Computed values

Within MACE-MPA-0 (machine-learned potential), Ag4Sn intermetallic [R-3m, No. 166] is found to have a ΔHf of 0.1 eV per atom.

ordered Cd0.625Hg0.375S [P3m1, No. 156] was studied in MS1 (remark: doubtful: it includes the strain energy of another functional's geometry), where its ΔHf equals -0.4 eV per atom.

Within OFR2, CuGaN2Se6 [P-31c, No. 163] (remark: doubtful: it includes the strain energy of another functional's geometry) is found to have a ΔHf of 0.2 eV per atom.

V3Cr3Ge2 (vanadium chromium germanide) [Pmm2, No. 25] was studied in DFT-PBEsol, where its ΔHf equals -0.3 eV per atom.

K2ZrTaO6 (potassium zirconium tantalum oxide) [Fm-3m, No. 225] was studied in DFT (r2SCAN), where its ΔHf equals -2.8 eV per atom.

germanium ditelluride [I4/mcm, No. 140] was studied in r²SCAN-L, where its ΔHf equals 0.1 eV per atom.

Within MS0, Y3Hg4Al2 intermetallic [C2/m, No. 12] (remark: doubtful: it includes the strain energy of another functional's geometry) is found to have a ΔHf of -0.7 eV per atom.

Within DFT-PBEsol, LiBi [P4/mmm] is found to have a ΔHf of -0.4 eV per atom.